{"compound": "LiDyGe (lithium dysprosium germanide)", "space_group": "P-62m", "method": "r²SCAN", "modulus of rigidity (G) [GPa]": 52.2, "Young's modulus of elasticity [GPa]": 123, "Poisson's ratio": 0.18, "ρ_calc [g/cm3]": 6.62, "hydrostatic bulk modulus [GPa]": 64.3, "Ranganathan–Ostoja-Starzewski anisotropy index": 0.24}
{"compound": "Tb2ZrS5 (terbium zirconium sulfide)", "space_group": "Pnma", "method": "r²SCAN", "modulus of rigidity (G) [GPa]": 48.8, "Young's modulus of elasticity [GPa]": 124, "Poisson's ratio": 0.27, "ρ_calc [g/cm3]": 5.77, "hydrostatic bulk modulus [GPa]": 90.4, "Ranganathan–Ostoja-Starzewski anisotropy index": 0.10}
{"compound": "CaMn3V4O12 (calcium manganese vanadium oxide)", "space_group": "C2/m", "method": "r2SCAN+U", "modulus of rigidity (G) [GPa]": 102, "Young's modulus of elasticity [GPa]": 264, "Poisson's ratio": 0.29, "ρ_calc [g/cm3]": 4.91, "hydrostatic bulk modulus [GPa]": 210, "Ranganathan–Ostoja-Starzewski anisotropy index": 0.06}
{"compound": "BaCaInN (barium calcium indium nitride)", "space_group": "Cmcm", "method": "r2SCAN+rVV10", "modulus of rigidity (G) [GPa]": 22.2, "Young's modulus of elasticity [GPa]": 55.8, "Poisson's ratio": 0.26, "ρ_calc [g/cm3]": 4.81, "hydrostatic bulk modulus [GPa]": 36.6, "Ranganathan–Ostoja-Starzewski anisotropy index": 0.85}
{"compound": "Yb2Te4O11", "space_group": "C2/c", "method": "r²SCAN", "modulus of rigidity (G) [GPa]": 42.3, "Young's modulus of elasticity [GPa]": 104, "Poisson's ratio": 0.23, "ρ_calc [g/cm3]": 7.09, "hydrostatic bulk modulus [GPa]": 57.7, "Ranganathan–Ostoja-Starzewski anisotropy index": 1.1}
{"compound": "Eu3AuO6 (europium gold oxide)", "space_group": "P-1", "method": "r²SCAN", "modulus of rigidity (G) [GPa]": 55.4, "Young's modulus of elasticity [GPa]": 145, "Poisson's ratio": 0.31, "ρ_calc [g/cm3]": 8.72, "hydrostatic bulk modulus [GPa]": 123, "Ranganathan–Ostoja-Starzewski anisotropy index": 0.93}
{"compound": "intermetallic CaAuAl6", "space_group": "P4/mmm", "method": "r²SCAN", "modulus of rigidity (G) [GPa]": 46.4, "Young's modulus of elasticity [GPa]": 117, "Poisson's ratio": 0.26, "ρ_calc [g/cm3]": 4.19, "hydrostatic bulk modulus [GPa]": 79.8, "Ranganathan–Ostoja-Starzewski anisotropy index": 0.31}
{"compound": "intermetallic ErMg2", "space_group": "P63/mmc", "method": "r²SCAN", "modulus of rigidity (G) [GPa]": 26.5, "Young's modulus of elasticity [GPa]": 66.8, "Poisson's ratio": 0.26, "ρ_calc [g/cm3]": 4.72, "hydrostatic bulk modulus [GPa]": 46.3, "Ranganathan–Ostoja-Starzewski anisotropy index": 0.12}
{"compound": "CaCo6As4 (calcium cobalt arsenide)", "space_group": "P-6m2", "method": "r²SCAN", "modulus of rigidity (G) [GPa]": 82.8, "Young's modulus of elasticity [GPa]": 206, "Poisson's ratio": 0.24, "ρ_calc [g/cm3]": 7.88, "hydrostatic bulk modulus [GPa]": 133, "Ranganathan–Ostoja-Starzewski anisotropy index": 0.05}
{"compound": "ordered Mg0.5Zn0.5O", "space_group": "Pna21", "method": "r²SCAN", "modulus of rigidity (G) [GPa]": 46.0, "Young's modulus of elasticity [GPa]": 124, "Poisson's ratio": 0.35, "ρ_calc [g/cm3]": 4.28, "hydrostatic bulk modulus [GPa]": 136, "Ranganathan–Ostoja-Starzewski anisotropy index": 0.02}
{"compound": "LiEu2Fe2N3 (lithium europium iron nitride)", "space_group": "C2/c", "method": "r²SCAN", "modulus of rigidity (G) [GPa]": 52.5, "Young's modulus of elasticity [GPa]": 131, "Poisson's ratio": 0.25, "ρ_calc [g/cm3]": 6.76, "hydrostatic bulk modulus [GPa]": 85.3, "Ranganathan–Ostoja-Starzewski anisotropy index": 0.62}
{"compound": "V3MnFe2", "space_group": "P4/mmm", "method": "r²SCAN", "modulus of rigidity (G) [GPa]": 96.5, "Young's modulus of elasticity [GPa]": 226, "Poisson's ratio": 0.17, "ρ_calc [g/cm3]": 6.73, "hydrostatic bulk modulus [GPa]": 115, "Ranganathan–Ostoja-Starzewski anisotropy index": 0.01}
{"compound": "P2TeO7", "space_group": "P-1", "method": "r²SCAN", "modulus of rigidity (G) [GPa]": 25.4, "Young's modulus of elasticity [GPa]": 59.2, "Poisson's ratio": 0.17, "ρ_calc [g/cm3]": 3.69, "hydrostatic bulk modulus [GPa]": 21.7, "Ranganathan–Ostoja-Starzewski anisotropy index": 2.4}
{"compound": "NiPd3S4 (nickel palladium sulfide)", "space_group": "P42/m", "method": "r²SCAN", "modulus of rigidity (G) [GPa]": 36.9, "Young's modulus of elasticity [GPa]": 101, "Poisson's ratio": 0.37, "ρ_calc [g/cm3]": 6.28, "hydrostatic bulk modulus [GPa]": 125, "Ranganathan–Ostoja-Starzewski anisotropy index": 0.93}
{"compound": "MnRhSn4", "space_group": "I422", "method": "r²SCAN", "modulus of rigidity (G) [GPa]": 50.3, "Young's modulus of elasticity [GPa]": 126, "Poisson's ratio": 0.26, "ρ_calc [g/cm3]": 8.68, "hydrostatic bulk modulus [GPa]": 85.9, "Ranganathan–Ostoja-Starzewski anisotropy index": 0.19}
{"compound": "intermetallic GdPdIn", "space_group": "P-62m", "method": "r²SCAN", "modulus of rigidity (G) [GPa]": 32.9, "Young's modulus of elasticity [GPa]": 88.3, "Poisson's ratio": 0.34, "ρ_calc [g/cm3]": 9.44, "hydrostatic bulk modulus [GPa]": 92.3, "Ranganathan–Ostoja-Starzewski anisotropy index": 0.99}